DFT results

We ran r²SCAN+rVV10 on CaIn$_4$SnSe$_8$ (space group R3m) and found that its Ca 3d partial density of states at the Fermi level per eV per Ca atom is 0.11, its In 5s partial density of states at the Fermi level per eV per In atom is 0.066, its In 5p partial density of states at the Fermi level per eV per In atom is 0.040, its Sn 5s partial density of states at the Fermi level per eV per Sn atom is 0.90, its Sn 5p partial density of states at the Fermi level per eV per Sn atom is 0.033 and its Se 4p partial density of states at the Fermi level per eV per Se atom is 0.26.
We ran r²SCAN+rVV10 on Ca2IrSb2 (space group C2/m) and found that its Ca 3d partial density of states at the Fermi level per eV per Ca atom is 0.31, its Ir 5d partial density of states at the Fermi level per eV per Ir atom is 0.61, its Sb 5s partial density of states at the Fermi level per eV per Sb atom is 0.029 and its Sb 5p partial density of states at the Fermi level per eV per Sb atom is 0.35.
When NbCrMnAl (space group F-43m) is calculated with r²SCAN, the Nb 4d partial density of states at the Fermi level per eV per Nb atom is 0.010, the Cr 3d partial density of states at the Fermi level per eV per Cr atom is 0.012, the Mn 3d partial density of states at the Fermi level per eV per Mn atom is 0.067 and the Al 3p partial density of states at the Fermi level per eV per Al atom is 0.003.
When Ca$_2$IrGa (space group R3m) is calculated with r²SCAN+rVV10, the Ca 3d partial density of states at the Fermi level per eV per Ca atom is 0.39, the Ir 5d partial density of states at the Fermi level per eV per Ir atom is 0.46, the Ga 4s partial density of states at the Fermi level per eV per Ga atom is 0.076 and the Ga 4p partial density of states at the Fermi level per eV per Ga atom is 0.67.
When ScZr$_2$Ru$_3$ (space group P4/mmm) is calculated with r²SCAN, the Sc 3d partial density of states at the Fermi level per eV per Sc atom is 0.24, the Zr 4d partial density of states at the Fermi level per eV per Zr atom is 0.22 and the Ru 4d partial density of states at the Fermi level per eV per Ru atom is 0.20.
We ran r²SCAN on CaAg$_2$ZnGa (space group Imm2) and found that its Ca 3d partial density of states at the Fermi level per eV per Ca atom is 0.42, its Ag 4d partial density of states at the Fermi level per eV per Ag atom is 0.049, its Zn 3d partial density of states at the Fermi level per eV per Zn atom is 0.009, its Ga 4s partial density of states at the Fermi level per eV per Ga atom is 0.066 and its Ga 4p partial density of states at the Fermi level per eV per Ga atom is 0.68.
We ran r²SCAN on La$_4$MnSn$_8$ (space group Pmm2) and found that its La 5d partial density of states at the Fermi level per eV per La atom is 0.44, its La 4f partial density of states at the Fermi level per eV per La atom is 0.072, its Mn 3d partial density of states at the Fermi level per eV per Mn atom is 0.39, its Sn 5s partial density of states at the Fermi level per eV per Sn atom is 0.028 and its Sn 5p partial density of states at the Fermi level per eV per Sn atom is 0.29.
We ran r²SCAN on CaAg5Zn7 (space group Imm2) and found that its Ca 3d partial density of states at the Fermi level per eV per Ca atom is 0.63, its Ag 4d partial density of states at the Fermi level per eV per Ag atom is 0.041 and its Zn 3d partial density of states at the Fermi level per eV per Zn atom is 0.005.
When Cu$_5$Au$_5$Al$_2$ (space group C2/m) is calculated with r²SCAN, the Cu 3d partial density of states at the Fermi level per eV per Cu atom is 0.11, the Au 5d partial density of states at the Fermi level per eV per Au atom is 0.094 and the Al 3p partial density of states at the Fermi level per eV per Al atom is 0.48.
We ran r²SCAN on LaAuAsO (space group P4/nmm) and found that its La 5d partial density of states at the Fermi level per eV per La atom is 0.16, its La 4f partial density of states at the Fermi level per eV per La atom is 0.075, its Au 5d partial density of states at the Fermi level per eV per Au atom is 0.46, its As 4s partial density of states at the Fermi level per eV per As atom is 0.017, its As 4p partial density of states at the Fermi level per eV per As atom is 1.46 and its O 2p partial density of states at the Fermi level per eV per O atom is 0.097.
When Rh3Bi14 (space group Fddd) is calculated with r²SCAN+rVV10, the Rh 4d partial density of states at the Fermi level per eV per Rh atom is 0.44, the Bi 6s partial density of states at the Fermi level per eV per Bi atom is 0.038 and the Bi 6p partial density of states at the Fermi level per eV per Bi atom is 0.37.
We ran r²SCAN on Ba$_3$SrAg$_4$ (space group Pmm2) and found that its Ba 5d partial density of states at the Fermi level per eV per Ba atom is 1.00, its Sr 4d partial density of states at the Fermi level per eV per Sr atom is 0.63 and its Ag 4d partial density of states at the Fermi level per eV per Ag atom is 0.027.
We ran r²SCAN on SrMgIn$_2$Ga (space group I-4m2) and found that its Sr 4d partial density of states at the Fermi level per eV per Sr atom is 0.28, its In 5s partial density of states at the Fermi level per eV per In atom is 0.024, its In 5p partial density of states at the Fermi level per eV per In atom is 0.28, its Ga 4s partial density of states at the Fermi level per eV per Ga atom is 0.057 and its Ga 4p partial density of states at the Fermi level per eV per Ga atom is 0.14.
We ran r²SCAN on RhPt7 (space group Fm-3m) and found that its Rh 4d partial density of states at the Fermi level per eV per Rh atom is 1.93 and its Pt 5d partial density of states at the Fermi level per eV per Pt atom is 1.25.
When MnTa$_6$C$_3$S$_6$ (space group C2/m) is calculated with r²SCAN, the Mn 3d partial density of states at the Fermi level per eV per Mn atom is 0.14, the Ta 5d partial density of states at the Fermi level per eV per Ta atom is 0.44, the C 2p partial density of states at the Fermi level per eV per C atom is 0.060 and the S 3p partial density of states at the Fermi level per eV per S atom is 0.13.
We ran r²SCAN on Pd$_2$NiAl (space group I4/mmm) and found that its Pd 4d partial density of states at the Fermi level per eV per Pd atom is 0.27, its Ni 3d partial density of states at the Fermi level per eV per Ni atom is 1.73 and its Al 3p partial density of states at the Fermi level per eV per Al atom is 0.26.
We ran r²SCAN+rVV10 on Li$_4$Eu$_3$Bi$_4$ (space group Immm) and found that its Eu 5d partial density of states at the Fermi level per eV per Eu atom is 0.15, its Eu 4f partial density of states at the Fermi level per eV per Eu atom is 0.76, its Bi 6s partial density of states at the Fermi level per eV per Bi atom is 0.011 and its Bi 6p partial density of states at the Fermi level per eV per Bi atom is 0.23.
When Sc3BiSb2 (space group C2/c) is calculated with r²SCAN+rVV10, the Sc 3d partial density of states at the Fermi level per eV per Sc atom is 0.20, the Bi 6s partial density of states at the Fermi level per eV per Bi atom is 0.001, the Bi 6p partial density of states at the Fermi level per eV per Bi atom is 0.090, the Sb 5s partial density of states at the Fermi level per eV per Sb atom is 0.001 and the Sb 5p partial density of states at the Fermi level per eV per Sb atom is 0.074.
We ran r²SCAN on Mg$_4$Ag$_3$Zn$_2$ (space group C2/m) and found that its Ag 4d partial density of states at the Fermi level per eV per Ag atom is 0.024 and its Zn 3d partial density of states at the Fermi level per eV per Zn atom is 0.003.
When MgCr4S8 (space group R-3m) is calculated with r²SCAN, the Cr 3d partial density of states at the Fermi level per eV per Cr atom is 0.34 and the S 3p partial density of states at the Fermi level per eV per S atom is 0.35.
We ran r²SCAN on Ca$_{11}$Re$_4$O$_{24}$ (space group I4$_1$) and found that its Ca 3d partial density of states at the Fermi level per eV per Ca atom is 0.026, its Re 5d partial density of states at the Fermi level per eV per Re atom is 0.65 and its O 2p partial density of states at the Fermi level per eV per O atom is 0.075.
We ran r²SCAN on PtCuZn$_6$ (space group R-3m) and found that its Pt 5d partial density of states at the Fermi level per eV per Pt atom is 0.19, its Cu 3d partial density of states at the Fermi level per eV per Cu atom is 0.050 and its Zn 3d partial density of states at the Fermi level per eV per Zn atom is 0.005.
When Heusler Co$_2$ZnGe is calculated with r²SCAN, the Co 3d partial density of states at the Fermi level per eV per Co atom is 0.50, the Zn 3d partial density of states at the Fermi level per eV per Zn atom is 0.016, the Ge 4s partial density of states at the Fermi level per eV per Ge atom is 0.018 and the Ge 4p partial density of states at the Fermi level per eV per Ge atom is 0.17.
We ran r²SCAN on MgAg$_3$Zn (space group C2/c) and found that its Ag 4d partial density of states at the Fermi level per eV per Ag atom is 0.030 and its Zn 3d partial density of states at the Fermi level per eV per Zn atom is 0.004.
We ran r²SCAN on Y2InSn (space group Amm2) and found that its Y 4d partial density of states at the Fermi level per eV per Y atom is 1.01, its In 5s partial density of states at the Fermi level per eV per In atom is 0.011, its In 5p partial density of states at the Fermi level per eV per In atom is 0.34, its Sn 5s partial density of states at the Fermi level per eV per Sn atom is 0.008 and its Sn 5p partial density of states at the Fermi level per eV per Sn atom is 0.20.
We ran r²SCAN on Y$_2$Co$_2$GeC (space group Immm) and found that its Y 4d partial density of states at the Fermi level per eV per Y atom is 0.26, its Co 3d partial density of states at the Fermi level per eV per Co atom is 0.27, its Ge 4s partial density of states at the Fermi level per eV per Ge atom is 0.008, its Ge 4p partial density of states at the Fermi level per eV per Ge atom is 0.13 and its C 2p partial density of states at the Fermi level per eV per C atom is 0.083.
When La$_6$Si$_2$AsTe$_3$ (space group C2/m) is calculated with r²SCAN+rVV10, the La 5d partial density of states at the Fermi level per eV per La atom is 0.36, the La 4f partial density of states at the Fermi level per eV per La atom is 0.040, the Si 3p partial density of states at the Fermi level per eV per Si atom is 0.10, the As 4s partial density of states at the Fermi level per eV per As atom is 0.001, the As 4p partial density of states at the Fermi level per eV per As atom is 0.043 and the Te 5s partial density of states at the Fermi level per eV per Te atom is 0.001.
We ran r²SCAN on Mg$_4$In$_5$Ga (space group P-1) and found that its In 5s partial density of states at the Fermi level per eV per In atom is 0.12, its In 5p partial density of states at the Fermi level per eV per In atom is 0.36, its Ga 4s partial density of states at the Fermi level per eV per Ga atom is 0.12 and its Ga 4p partial density of states at the Fermi level per eV per Ga atom is 0.38.
When BaCaSi (space group P-62m) is calculated with r²SCAN, the Ba 5d partial density of states at the Fermi level per eV per Ba atom is 0.011, the Ca 3d partial density of states at the Fermi level per eV per Ca atom is 0.007 and the Si 3p partial density of states at the Fermi level per eV per Si atom is 0.020.
When CaMgAg$_2$Al$_2$ (space group P-3m1) is calculated with r²SCAN, the Ca 3d partial density of states at the Fermi level per eV per Ca atom is 0.49, the Ag 4d partial density of states at the Fermi level per eV per Ag atom is 0.053 and the Al 3p partial density of states at the Fermi level per eV per Al atom is 0.61.
When YPdIn5 (space group P4/mmm) is calculated with r²SCAN, the Y 4d partial density of states at the Fermi level per eV per Y atom is 0.55, the Pd 4d partial density of states at the Fermi level per eV per Pd atom is 0.22, the In 5s partial density of states at the Fermi level per eV per In atom is 0.11 and the In 5p partial density of states at the Fermi level per eV per In atom is 0.27.
We ran r²SCAN on AlB2-type YbB$_2$ and found that its Yb 5d partial density of states at the Fermi level per eV per Yb atom is 0.32, its Yb 4f partial density of states at the Fermi level per eV per Yb atom is 3.95 and its B 2p partial density of states at the Fermi level per eV per B atom is 0.20.